First-principles data

W$_{4}$Tc [I4/m] by DFT (PBE) => density 17.49 g/cc, signed distance to the hull of all other phases (positive above) 37 meV/atom, cohesive energy E$_{c}$ 8.06 eV per atom, Fermi-level density of states 0.72 per eV per atom
Nb$_{2}$BS$_{2}$ [R$\bar{3}$m] by r²SCAN+D3 => density 5.44 g/cc, Fermi-level density of states 0.552 per eV per atom